{"compound": "cubic rocksalt (B1) ZnO doped with cerium on 4.17% of the cation sites, charge-balanced by vacancies on 4.17% of the cation sites", "system": "zero pressure, one Zn44Ce2O48 SQS", "method": "r2SCAN+rVV10", "mean atomic charge of Ce from Bader analysis [e]": 2.31, "mean atomic charge of Zn from Bader analysis [e]": 1.33, "mean atomic charge of O from Bader analysis [e]": -1.32}